Calculated properties

* Al2AsSb [P3m1]: PET-OMat-S+D3(BJ) (machine-learned potential) lowest zone-center optical phonon frequency (negative if imaginary) 38.37 cm⁻¹
* La3Se2S [P-3m1], neutral Kr interstitial, 24-atom cell, from the pure elements: DFT-PBEsol defect formation enthalpy ΔHf 5.79 eV
* MgOsO4 [Cmmm], (010) surface, 9.7 Å film: DFT-r2SCAN work function φ 5.93 eV
* In₂Ir [Fm3̄m, #225]: MS-PBEl electronic density of states near the Fermi level (within about 0.4 eV) 0.473 states/eV per atom
* Ba2Y2Te3SeH2 [Fmmm]: SG4 enthalpy of formation -1.27 eV atom⁻¹
* Ta2Nb5Rh [I4/mmm], neutral Rh vacancy, 32-atom cell, from the pure elements: DFT-HSE06 (remark: doubtful: it includes the strain energy of another functional's geometry) defect formation enthalpy ΔHf 4.81 eV
* Mg3Zn5S5Se3 [P3m1], I substituting for Se (site 3 of 3), 1 in 12: DFT-r2SCAN lattice parameter a 3.983 Å, c 25.93 Å, average distance from the dopant site to its 4 nearest neighbors 2.789 Å, change in cell volume per atom 1.614 %
* Ir₅W₄Mg [P4/mmm, #123]: DFT-HSE06 electronic density of states near the Fermi level (within about 0.2 eV) 0.363 states/eV per atom
* ScY₃Ge₈ [C222, #21]: DFT-HSE06 enthalpy of formation -0.50 eV atom⁻¹
* InZnAu₄Sr [I4̄m2, #119], neutral Au_In center, relative to the pure elements, supercell of 28 atoms: DFT-HSE06 (remark: doubtful: it includes the strain energy of another functional's geometry) defect formation enthalpy ΔHf 0.25 eV
* NbRu3Si2 [P4/mmm], Ta substituting for Nb, 1 in 4: DFT-HSE06 substitutional energy -0.16 eV
* Mg3Zn8Al [R3m], Ca substituting for Mg (next to 1 Al, 3 Mg and 12 Zn), 16.7% Ca: DFT-PBEsol electronic density of states near the Fermi level (within about 0.4 eV) 0.324 states/eV per atom
* YCoSi [P4/nmm]: DFT-HSE06 electronic density of states near the Fermi level (within about 0.4 eV) 0.277 states/eV per atom
* Au₂Pt [P3̄m1, #164], (112̄0) slab, t_film = 4.3 Å: DFT-r2SCAN theoretical bandgap energy 0.00 eV
* Sc4RhPd2Au [R-3m], (10-10) surface, 6.7 Å film: DFT-r2SCAN electronic density of states near the Fermi level (within about 0.2 eV) 0.692 states/eV per atom
* CuInS2, (010) film, about 8 Å thick (on the ordered crystal's own axes), with Te for the outermost S: DFT-PBEsol electron affinity (EA) 4.21 eV